orthorhombic Ca2CdGe (space group Fmmm), ε_[001] = +2%, uniaxial; PBE; ⟨ε⊥⟩: -0.409 %
tetragonal Sr2FeNbO6 (space group P4/mmm), (110)-plane biaxial strain: +3%; PBEsol; volume per atom: 13 Å³ per atom
Al6ScInN8 (space group R-3m), -1% biaxial strain in the (0001) plane; PBE; computed direct band gap: 2.089 eV
trigonal Ti4S5Se3 (space group P3m1), P3m1 configuration, 10% heteroatomic pairs; PBE+D3(BJ); DOS near EF (about ±0.4 eV): 0.406 states/eV per atom; energy per atom referenced to the P3m1-ordered phase with 25% unlike pairs: 0.372 meV/atom